Task: estimate the RPBE result for diffusion of the pair of substitutional Ti and a vacancy on Al sites along the Σ5 (210)[001] symmetric tilt grain boundary in L12 Al3Sc (remark: not checked against measurements; not relaxed in its magnetic state).
Answer: ΔE_seg (reference: same defect in bulk Al3Sc, negative = segregation favored) -1.09 eV